Computed values

## TlAuPaTe3 (P21/m)
r2SCAN+rVV10 results
effective mass of holes in the [101] direction: 13 m_0

## MgAgF3 (No. 148)
r2SCAN results
hole eff. mass (ab plane): 8.7 m_0
hole effective mass along c: 4.7 m_0

## TiMg2SiN4 (No. 31)
r2SCAN results
hole effective mass along c: 1.1 m_0
effective mass of holes in the a direction: 2.4 m_0
effective mass of holes in the b direction: 2.4 m_0

## C22H18O6 (No. 5)
r2SCAN+rVV10 results
effective mass of holes in the b direction: 3.2 m_0
hole effective mass at 6° from the c axis: 10 m_0

## Sn4SF6 (No. 36)
r2SCAN+rVV10 results
hole effective mass along c: 1.2 m_0
effective mass of holes in the b direction: 1.2 m_0
effective mass of holes in the a direction: 3.2 m_0

## stannite-type ZnCu2GeS4
r2SCAN results
hole eff. mass (ab plane): 0.76 m_0
hole effective mass along c: 0.84 m_0

## Tl3BiPu2S6 (C2/m)
r2SCAN+rVV10 results
valence-band hole effective mass at an angle of 5° to the reciprocal axis a*: 9.8 m_0
effective mass of holes in the b direction: 34 m_0
hole effective mass at 5° from the c axis: 40 m_0

## ordered Rb0.5Na1.5AuSb (No. 6)
r2SCAN+rVV10 results
hole effective mass at 2° from the c axis: 0.80 m_0
effective mass of holes in the b direction: 0.88 m_0
valence-band hole effective mass at an angle of 2° to the reciprocal axis a*: 3.8 m_0